Calculated properties

r2SCAN meta-GGA gives a neutral Al monovacancy (site 1 of 2) in Al4GeSiO10 in Amm2 (48-atom cell, from the pure elements) a ΔEf of 13.01 eV.